Within ADP (force field), hcp nickel is found to have a B_0 of 158 GPa. Measurements on Ni (fcc, Fm-3m) find a bulk modulus of 188 GPa (0 K).